formula & system & method & remark & log10 of the rate of crossing the barrier in s⁻¹ (from the gas at 1 Torr, per free site, 25 °C) & log10 of the rate of crossing the barrier in s⁻¹ (from the gas at 1 Torr, per free site, 250 °C) & log10 of the rate of crossing the barrier in s⁻¹ (from the gas at 1 Torr, per free site, 600 °C) & log10 of the rate constant of crossing the barrier in s⁻¹ (from the adsorbed state, 25 °C) & log10 of the rate constant of crossing the barrier in s⁻¹ (from the adsorbed state, 250 °C) & log10 of the rate constant of crossing the barrier in s⁻¹ (from the adsorbed state, 600 °C) \\
\hline
low-cristobalite SiO$_2$(101) carrying 4.9 single silanol (≡Si–OH) sites per nm² & etch step (*O)2Si(OH)2 + HF(g) → (*O)SiF(OH)2 + *OH (HF breaking the Si-O back bond; once the site has reacted with 1 H2O), 1.63 nm² cell & transition-state theory on RPBE//r2SCAN+rVV10 & r2SCAN+rVV10 missed its lab check on barriers & -15.9 & -8.4 & -4.4 & -11.4 & -1.5 & 3.7 \\
(111)-oriented silicon in which every top surface atom carries one H atom & etch step (*Si)GeHF2 + HF(g) → *SiH + GeHF3(g) (HF breaking the last Ge-Si back bond), 1.15 nm² cell & transition-state theory on r2SCAN+rVV10 & this method missed its lab check on barriers & -20.4 & -10.6 & -5.3 & -16.5 & -4.4 & 2.1 \\